{"formula": "reduced-density amorphous InGaZnO₄ (ρ = 5.24 g cm⁻³)", "case": "In atom (neighbours O at 2.01, 2.05 and 2.08 Å; nearest metal In at 3.11 Å; 1.6 Å from the defect) at an O vacancy (charge +1; the missing O was bonded to 3 In and 1 Zn; nearest metals In at 1.6 Å, In at 2.0 Å, In at 2.8 Å, Zn at 2.8 Å and Zn at 3.3 Å)", "xc": "LAK on r²SCAN geometries", "remark": "not checked against measurements; a learned potential made the glass; the isotropic part lacks core polarization; this form is never the stable one in HSE06", "¹¹⁵In isotropic hyperfine coupling constant [MHz]": 1371, "smallest-magnitude eigenvalue of the In-115 hyperfine matrix [MHz]": 1287, "¹¹⁵In A-tensor principal value (middle by absolute value) [MHz]": 1292, "¹¹⁵In hyperfine coupling tensor principal component (largest in magnitude) [MHz]": 1535}
{"formula": "(NH)_Se defect in isolated 1L 1T-PtSe₂", "xc": "rev-vdW-DF2", "remark": "not checked against measurements", "formation energy when neutral (from N2 gas, H2 gas and solid Se) [eV]": 1.24}
{"formula": "hydrogenated amorphous silicon (a-Si:H) containing 10% hydrogen (H₁₂Si₁₀₈ supercell)", "case": "one Ne atom", "xc": "rev-vdW-DF2 on r²SCAN+rVV10 geometries", "remark": "not checked against measurements; a learned potential made the glass; in some cells the top is approximate, as no saddle converged", "energy barrier for permeation from the gas phase to the highest saddle point on the most favourable path through the glass, median across 5 simulation cells [eV]": 2.09, "median diffusion activation energy ED (5 cells, maximum along the most favourable pathway through the glass, measured from the most stable site) [eV]": 1.86}
{"formula": "surface-bound IrCl₃ on IrSi (011) in the b < a < c axis setting, Si-terminated", "xc": "RPBE//rev-vdW-DF2", "remark": "the same calculation in rev-vdW-DF2 missed its lab check; a bond is so stretched that an adsorbate may be little more than its pieces; some starts fell apart, so it may be short-lived", "binding energy to the surface (negative if bound) [eV]": -3.36, "formation energy with Ir(s), HCl(g) and H₂(g) as reference states [eV]": -0.52}
{"formula": "4H-SiC(0001), with one H on each top Si atom", "case": "bis(cyclopentadienyl)ruthenium adsorbed, 0.98 nm² cell, gas at 10 Pa", "xc": "transition-state theory on r²SCAN+rVV10", "remark": "not checked against measurements; on the hexagonally stacked one of this polytype's two terraces", "log10(θ) at adsorption-desorption equilibrium for the intact molecule, 250 °C, reactions ignored": -9.1}
{"formula": "cleavage of adsorbed SiClOCH(CH₂N(CH₃)₂)(CH₃) into surface-bound 1-dimethylamino-2-propoxide and SiCl on the nickel-terminated (100) face of delta-Ni₂Si (axes chosen so that b < a < c)", "case": "dmap: 1-dimethylamino-2-propoxide", "xc": "RPBE//rev-vdW-DF2", "remark": "not checked against measurements", "ΔEr (each adsorbed species calculated separately) [eV]": 0.30}
{"formula": "bare ruthenium(0001) versus amorphous HfO₂, OH coverage 6.7 nm⁻²", "case": "initial uptake of bis(ethylcyclopentadienyl)ruthenium after the inhibitor acetylacetone (enol) (100 Pa; a full layer wherever it stays), precursor supplied at 10 Pa", "xc": "transition-state theory on optB88-vdW//r²SCAN+rVV10 (no better than guessing on published processes)", "remark": "r2SCAN+rVV10 missed its lab check on sticking probabilities; first steps on ideal surfaces, not a film's selectivity; one patch of a glass that a learned potential made; this approach missed its lab check on selectivity; uptake on HfO2 is rough; uptake on Ru(0001) is rough", "log10 of the relative uptake rate on Ru(0001) versus HfO₂ at 150 °C": 39.7, "log10 of the relative uptake rate on Ru(0001) versus HfO₂ at 250 °C": 31.8, "log10 of the relative uptake rate on Ru(0001) versus HfO₂ at 350 °C": 26.7}
{"formula": "surface-hydroxylated m-HfO₂(1̄11) (2.3 OH_t and 2.3 OH_br per nm²)", "case": "Si atom (in Cl3Si; bonded to 3 Cl, and to 2 O of the surface) of the adsorbed product of the step O-H* + SiCl4 → O-SiCl3* + HCl, surface coverage 0.76 nm⁻²", "xc": "PBEsol ΔSCF on r²SCAN+rVV10 geometries", "remark": "its lab check passed, but had no case like this; the product may have lower forms", "Si 2p3/2 BE (vs. E_vac of the adsorbate-free surface, one-point calibration to experiment) [eV]": 107.46}
{"formula": "β-Si₃N₄(0001) with Si-H and NH surface densities of 6.0 and 6.0 nm⁻²", "case": "(dimethylamino)trimethylsilane adsorbed, 1.50 nm² of surface per supercell", "xc": "transition-state theory on HSE06-D3(BJ)//r²SCAN+rVV10", "remark": "not checked against measurements", "lg(k_des/s⁻¹), molecular desorption, T = 150 °C": 10.7, "lg(k_des/s⁻¹), molecular desorption, T = 250 °C": 12.0, "lg(k_des/s⁻¹), molecular desorption, T = 350 °C": 12.9}
{"formula": "H-covered Si(001)-2×1", "case": "reaction AsH3(g) + H* → AsH2* + H2(g) (exchange with a surface group; the two bonds swap partners) at a surface Ge atom next to Ge, 2.36 nm² cell", "xc": "rev-vdW-DF2//r²SCAN+rVV10", "remark": "not checked against measurements", "adsorption energy of the reactant before it reacts (negative values mean binding) [eV]": -0.18, "reaction energy from separated reactants to separated products [eV]": -0.55, "pre-desorption reaction energy, from separated reactants to adsorbed products [eV]": -0.55, "energy of desorption of the gaseous product [eV]": 0.01}
{"formula": "Hf-for-S substitution in a freestanding 2H-phase WS₂ monolayer", "xc": "HSE06", "remark": "the carrier is lower when delocalised; such values missed their lab check", "acceptor ionization energy (0/-) [eV]": 2.74, "E_CBM - E(0/-) [eV]": -0.38, "vacuum-aligned ε(0/-1) [eV]": -3.37}
{"formula": "CH* on Si-terminated TaSi₂(101̄2)", "xc": "optB88-vdW//rev-vdW-DF2", "remark": "the same calculation in rev-vdW-DF2 missed its lab check", "ΔE_form (ref. CH₄(g) and H₂(g)) [eV]": 0.69}
{"formula": "clean AlN(101̄0)", "case": "Cl atom (in ClMoO2; bonded to Mo, and to Al of the surface) of reacted MoO2Cl2 (split into ClMoO2 (on Al and N) and Cl (on Al)), surface coverage 1.08 nm⁻²", "xc": "r²SCAN ΔSCF on r²SCAN+rVV10 geometries", "remark": "its lab check passed, but had no case like this; other products may be lower", "Cl 2p3/2 BE (vs. E_vac of the adsorbate-free surface, one-point calibration to experiment) [eV]": 203.62}
{"formula": "an isolated pair of neutral Ca and Hf atoms", "case": "lowest electronic state found, spin-unrestricted", "xc": "scalar-relativistic r²SCAN", "number of spin-up minus spin-down electrons with the atoms 0.7 Å apart": 2, "number of spin-up minus spin-down electrons with the atoms 0.8 Å apart": 2, "number of spin-up minus spin-down electrons with the atoms 0.9 Å apart": 2, "number of spin-up minus spin-down electrons with the atoms 1 Å apart": 0.00, "number of spin-up minus spin-down electrons with the atoms 1.1 Å apart": 2, "number of spin-up minus spin-down electrons with the atoms 1.2 Å apart": 4}
{"formula": "a-SiO₂ after densification", "case": "one CO2 molecule, at the bottleneck of one simulation cell, in a ring of 10 Si and 10 O, centered 1.97 Å from the nearest atom of the unperturbed glass, shortest O–O contact 2.47 Å", "xc": "PBE0-D3(BJ) on r²SCAN+rVV10 geometries", "remark": "not checked against measurements; the glass is a bond-switching model", "permeation barrier (highest point on the lowest-barrier path through the glass, relative to the free gas) [eV]": 1.94, "diffusion energy barrier ΔE_diff (top of the easiest pathway through the glass, with the lowest-energy site as zero) [eV]": 2.12}
{"formula": "diamond-cubic Ge", "sg": "Fd3̄m, no. 227", "case": "interstitial antimony (Sbᵢ) diffusion, path: the lowest for long-range travel, charge +1", "xc": "r2SCAN", "remark": "a rival form or path lies close; this method missed its lab check", "lowest principal value of the elastic dipole difference, saddle point minus orientation-averaged ground state (positive = expansive) [eV]": -5.1, "intermediate principal component of the activation elastic dipole, saddle point minus orientation-averaged ground state (positive if it expands the crystal) [eV]": -2.0, "maximum eigenvalue of the elastic dipole difference P_saddle − ⟨Pgs⟩, with ⟨ ⟩ the average over orientations (positive = expansive) [eV]": 11.7}
{"formula": "Ta(110) (clean surface)", "case": "C atom (in C8H10O2Ru; bonded to 3 H and C; one of 2 alike) of the adsorbed product of the step Ru(dmbd)(CO)3 → Ru(dmbd)(CO)2* + CO* (dmbd = 2,3-dimethylbutadiene), surface coverage 0.81 nm⁻²", "xc": "RPBE ΔSCF on r²SCAN+rVV10 geometries", "remark": "not checked against measurements; the product may have lower forms; a charge-transfer final state, so the main line may lie higher", "core-level C 1s binding-energy shift (relative to C bonded to 3 H and C in gaseous Ru(dmbd)(CO)3, after adding the adsorbate-free surface's work function) [eV]": -1.06}
{"formula": "the gas-phase dissociative electron attachment e⁻ + RhH(PF3)2 → RhH(PF3) + PF3⁻", "xc": "B2GP-PLYP-D3(BJ)//ωB97X-D3(BJ)", "remark": "not checked against measurements", "Eth (thermochemical, 0 K) [eV]": 1.96}
{"formula": "amorphous WO3 with 4.1 OH per nm² (a model of tungsten's native oxide)", "case": "reaction Hf(OiPr)4 → Hf(OiPr)3* + OiPr* (Hf(OiPr)4 = tetraisopropoxohafnium), 1.46 nm² cell", "xc": "r²SCAN+rVV10", "remark": "not checked against measurements; one patch of a glass that a learned potential made", "reaction energy to the adsorbed products, relative to the separated reactants [eV]": -1.63}
{"formula": "monoclinic polymorph of Hf₀.₂₅Zr₀.₇₅O₂ (space group P21/c)", "case": "stress-free, Zr₂₄Hf₈O₆₄ SQS supercell, one configuration", "xc": "HSE06", "pseudocubic short-axis length [Å]": 5.144, "intermediate pseudocubic lattice constant [Å]": 5.191, "maximum pseudocubic lattice parameter [Å]": 5.318}
{"formula": "Ru(PF₃)* dissociation into Ru* and PF₃* on P-precovered Ru(0001) (5.9 P/nm²)", "case": "slab area 1.02 × 10⁻¹⁴ cm² per cell", "xc": "harmonic transition-state theory on r²SCAN+rVV10//rev-vdW-DF2", "remark": "the same calculation in rev-vdW-DF2 missed its lab check on clean surfaces' barriers; the surface itself rearranges; the barrier may be too low, as DFT didn't follow the whole path", "log₁₀ of the forward rate constant kf (s⁻¹) at 200 °C": -3.9, "log₁₀ of the forward rate constant kf (s⁻¹) at 300 °C": -0.8, "log₁₀ of the forward rate constant kf (s⁻¹) at 400 °C": 1.4}
{"formula": "Lu-doped polar orthorhombic ZrO₂ (Pca2₁) with Lu on 12.5% of cation sites and charge-compensating vacancies on 3.12% of O sites", "case": "zero external stress, one special quasi-random Zr₂₈Lu₄O₆₂ cell, domain-wall-free switching with interchange of the spacer and polar layers", "xc": "HSE06 on r²SCAN+rVV10 geometries", "calculated band-gap energy (at the transition state) [eV]": 4.93}
{"formula": "Mo(110) (clean surface)", "case": "C atom (bonded to H and 2 C, and to Mo of the surface; one of 2 alike) of intact adsorbed HfCp2Me2, surface coverage 0.89 nm⁻²", "xc": "RPBE ΔSCF on r²SCAN+rVV10 geometries", "remark": "not checked against measurements; partly dissociated, with a bond stretched by over 18%; at best metastable, as a reacted form is lower", "core-level C 1s binding-energy shift (relative to C bonded to H, 2 C and Hf in gaseous HfCp2Me2, after adding the adsorbate-free surface's work function) [eV]": -1.57}
{"formula": "transition state for the gas-phase protolysis reaction NbBr₅ + HCl → NbBr₄Cl + HBr", "case": "on the singlet potential energy surface", "xc": "ωB97X-D3(BJ)", "length of the Nb-Br bond being cleaved [Å]": 2.75, "Nb-Br Mayer bond order (breaking bond)": 0.63, "length of the H-Cl bond being cleaved [Å]": 1.60, "H-Cl Mayer bond order (breaking bond)": 0.39, "distance between the Nb and Cl atoms of the bond being made [Å]": 2.56, "Nb–Cl Mayer bond order (forming bond)": 0.68}
{"formula": "6-atom Co nucleus on a Rh(111) substrate", "case": "most stable structure that is 3D or stands on the surface", "xc": "PBEsol", "shortest intracluster Co–Co distance [Å]": 2.20, "min. distance to a surface rhodium atom [Å]": 2.42, "total Bader charge of the cluster [e]": 0.95, "total Hirshfeld spin moment of the cluster [μ_B]": 11.9, "adhesion energy relative to the free cluster frozen in its supported geometry (positive = bound) [eV]": 12.76}
{"formula": "gas-phase electron-impact dissociative ionization ZrCl₂Br₂ + e⁻ → Br⁺ + ZrCl₂Br + 2e⁻", "xc": "CCSD(T)//ωB97X-D3(BJ)", "remark": "not checked against measurements", "Eth (thermochemical, 0 K) [eV]": 15.87}
{"formula": "ceria (CeO₂)", "case": "zinc in an interstitial position", "xc": "DD-RSH-CAM", "remark": "a lower state may be missing; this method missed its lab check on levels", "zero-phonon line energy E_ZPL for capture of a hole by the defect with charge +1 [eV]": 3.51, "structural relaxation energy after a defect of charge +1 captures a hole [eV]": 1.05, "mean phonon energy ħω for hole capture at q = +1 [meV]": 66, "Huang–Rhys factor S (lower bound, hole capture, q = +1)": 15.8, "ΔEb (classical, nonradiative hole capture, q = +1) [eV]": 1.45, "emission peak energy for radiative hole capture in charge state +1 [eV]": 2.47}
{"formula": "non-crystalline In-Zn oxide of metal composition In:Zn = 2:1", "case": "Zn atom (bonded to 5 O; 2.64 Å from the defect) at interstitial H (charge +1; as a hydroxyl; nearest metals Zn at 2.3 Å, In at 2.6 Å, In at 2.6 Å, Zn at 2.6 Å and In at 2.9 Å)", "xc": "r2SCAN", "remark": "such values missed their lab check; a learned potential made the glass; the sign means little, as η is near 1", "C_Q(⁶⁷Zn) [MHz]": 4.3, "electric-field-gradient (EFG) asymmetry η": 0.97}
{"formula": "Cu", "sg": "Fm3̄m, no. 225", "case": "atomic H_ads on the (100) face, surface: vicinal (9 1̄ 1), unreconstructed, step direction: [011], terrace width: 11.4 Å, coverage: 1 H per 7.6 Å of step, site: terrace center, Cu neighbors: 4 (terrace)", "xc": "PBEsol", "remark": "converged only to about 0.04 eV", "change in work function (Φ − Φ_clean) [eV]": -0.02}
{"formula": "near-interface dangling-bond defect on a Si atom bonded to three other Si atoms, in Hf₀.₅Zr₀.₅O₂/SiO₂ on (001) silicon", "case": "0.6 Å below the upper SiO₂/Si(001) interface (interface 1), in the Si", "xc": "r2SCAN", "remark": "one site in one model; one charge is only metastable; the same calculation in HSE06 failed its lab check", "(+1/0) charge transition level above the Si VBM [eV]": -0.15}
{"formula": "W adatom on a free-standing 1T-PtS₂ monolayer with a nearest-neighbour S divacancy across the layer, one vacancy in the top and one in the bottom face", "xc": "r²SCAN+rVV10", "remark": "this method missed its lab check; the empty opening is metastable", "saddle-point energy for permeation relative to the free atom [eV]": -6.04, "relative energy of the pass-through transition state (zero: W atom in its bulk) [eV]": 2.32}
{"formula": "perovskite cell of 8 CaTiO₃ units with 1 of its titanium atoms replaced by tin", "case": "P1, zero stress", "xc": "r²SCAN+rVV10", "remark": "not checked against measurements", "average Ca–ligand bond length [Å]": 2.457, "smallest nearest-neighbor distance around Ca [Å]": 2.297, "effective coordination number of Ca": 7.5, "largest calcium shift from the ideal position [Å]": 0.28, "average Ti–ligand bond length [Å]": 1.955, "smallest nearest-neighbor distance around Ti [Å]": 1.904}